First-principles data

TeI4 (I41/amd) / PBE0@PBE / computed band gap: 3.06 eV
KScSe2 (#127) / DFT (r2SCAN) / computed band gap: 1.19 eV
SrMoS3 (Pm-3m) / HSE03 / computed band gap: 0.00 eV
Ba3SrTa2O9 (P63/m) / B3PW91 / computed band gap: 6.07 eV
ScMnS3 (#62) / DFT (PBEsol) / computed band gap: 0.00 eV
FeRhPt (I4mm), +2.4% shear strain between [001] and [100] / DFT (PBEsol) (remark: not the ground state) / computed band gap: 0.00 eV
Sn3Sc6Te11Se (Cm) / hybrid DFT (HSE06) / computed band gap: 0.80 eV
P4SeO7 (#2) / B3PW91 / computed band gap: 4.84 eV
BaCdTiSe4 (#11), +1% biaxial strain parallel to (100) / DFT (r2SCAN) / computed band gap: 1.67 eV
Nb2Re2S7Te (#6) / r²SCAN+rVV10 / computed band gap: 0.72 eV
Nb3MoN4 (#187), +1% biaxial strain parallel to (0001) / DFT (r2SCAN) / computed band gap: 0.00 eV
CsNaMgPb (#40), +0.75% [001] uniaxial strain / mTASK / computed band gap: 0.83 eV